Simulation summary

When Ru$_4$Ga$_3$Ge$_4$ (P$\bar{4}$c2) is calculated with DFT (r2SCAN), the density is 9.20 g/cm³, the energy above competing phases is 67 meV/atom, the cohesive energy is 4.76 eV/atom and the states at Fermi level is 0.53 per eV per atom.
We ran DFT (r2SCAN) on RbKMgSnS4 (I222) and found that its density is 3.14 g/cm³, its energy above competing phases is 17 meV/atom and its cohesive energy is 3.51 eV/atom.